Computed values

- VMoPt14 (P4/mmm), neutral H interstitial, 32-atom cell, from the pure elements: SevenNet-0 (machine-learned potential) formation energy 0.52 eV
- orthorhombic TiTaPt2Al4 (Pmm2), neutral V_{Al} defect (site 2 of 4), 32-atom supercell, elemental reference states: PET-OMat-S (machine-learned potential) formation energy 2.24 eV
- orthorhombic Fe14CoGe (Cmmm), neutral V_{Fe} defect (site 3 of 6), 32-atom supercell, elemental reference states: MACE-MPA-0 (machine-learned potential) formation energy 2.25 eV
- monoclinic SnGe4 (Cm), neutral V_{Ge} defect (site 8 of 8), in the germanium-rich limit, using a cell of 30 atoms: r²SCAN+rVV10 (remark: doubtful: it includes the strain energy of another functional's geometry) formation energy 2.12 eV
- tetragonal BaAl2Sn2 (I4/mmm), neutral Sn_{Al} defect, 25-atom supercell, elemental reference states: r2SCAN (remark: doubtful: it includes the strain energy of another functional's geometry) formation energy 0.55 eV
- In6GaN7 (R-3), neutral H interstitial, 28-atom cell, from the pure elements: LDA (remark: doubtful: it includes the strain energy of another functional's geometry) formation energy 0.26 eV
- Nb4GeSe8 (P-1), neutral Ge-on-Nb antisite (site 1 of 2), 26-atom cell, from the pure elements: mBEEF (remark: doubtful: it includes the strain energy of another functional's geometry) formation energy 3.53 eV
- monoclinic Cd2Hg3Te5 (Cm), neutral V_{Cd} defect, 30-atom supercell, elemental reference states: TM (remark: doubtful: it includes the strain energy of another functional's geometry) formation energy 1.94 eV
- tetragonal Nb5Fe4Si4 (I4/m), neutral Nb_{Si} defect, 26-atom supercell, elemental reference states: MACE-MPA-0 (machine-learned potential) formation energy 3.73 eV
- ScSbSeTe2 (C2/m), neutral Te vacancy (next to 3 Sb), 30-atom cell, from the pure elements: HSE06+D3(BJ) (remark: doubtful: it includes the strain energy of another functional's geometry) formation energy 1.96 eV
- hexagonal YPd2Al (P6_3/mmc), neutral Y_{Al} defect, 32-atom supercell, elemental reference states: PET-MAD-S 1.6 (machine-learned potential) formation energy 0.88 eV
- trigonal Ag5Cu4 (P31m), neutral Cu_{Ag} defect (next to 6 Ag and 6 Cu), in the silver-rich limit, using a cell of 27 atoms: PBEsol formation energy -0.14 eV
- hexagonal YScB4 (P6/mmm), neutral V_{Y} defect, 24-atom supercell, elemental reference states: HSE06 (remark: doubtful: it includes the strain energy of another functional's geometry) formation energy 4.32 eV
- hexagonal SrIr2In9 (P6/mmm), neutral V_{Ir} defect, 36-atom supercell, elemental reference states: r²SCAN+D3(BJ)-ATM+SOC (remark: doubtful: it includes the strain energy of another functional's geometry) formation energy 1.30 eV
- tetragonal PaP2 (P4/nmm), neutral V_{P} defect (5-fold site), in the phosphorus-rich limit, using a cell of 24 atoms: MACE-MPA-0 (machine-learned potential) formation energy 2.82 eV
- rhombohedral BeCdZn2S4 (R3m), neutral Cd_{Zn} defect (site 2 of 2), 32-atom supercell, elemental reference states: r2SCAN formation energy 0.63 eV
- Sc6InN7 (R-3), neutral H interstitial, 28-atom cell, from the pure elements: r2SCAN formation energy 1.46 eV
- monoclinic Cd3ZnSe3Te (Pm), neutral V_{Se} defect (site 1 of 3), 32-atom supercell, elemental reference states: r²SCAN+D3(BJ)-ATM formation energy 3.14 eV
- trigonal W3MoS3Se5 (P3m1), neutral V_{Se} defect (site 5 of 5), 36-atom supercell, elemental reference states: rev-vdW-DF2 formation energy 2.77 eV
- Ba4SrGaAl5 (P-6m2), neutral Al vacancy (3-fold site), 33-atom cell, from the pure elements: BEEF-vdW (remark: doubtful: it includes the strain energy of another functional's geometry) formation energy 1.13 eV
- hexagonal Ta2NbMoSe8 (P-6m2), neutral V_{Se} defect (site 1 of 4), 36-atom supercell, elemental reference states: rVV10 formation energy 3.06 eV
- monoclinic Ti3SiO8 (Cm), neutral V_{Ti} defect (5-fold site), 36-atom supercell, elemental reference states: PBEsol (remark: doubtful) formation energy 14.86 eV
- orthorhombic InGaAsSb (Pmm2), neutral As_{i} defect, 24-atom supercell, elemental reference states: HSE06 (remark: doubtful: it includes the strain energy of another functional's geometry) formation energy 2.74 eV
- CaPd2Zn2 (I4/mmm), neutral Zn vacancy (4-fold site), 30-atom cell, from the pure elements: r²SCAN+SOC (remark: doubtful: it includes the strain energy of another functional's geometry) formation energy 1.17 eV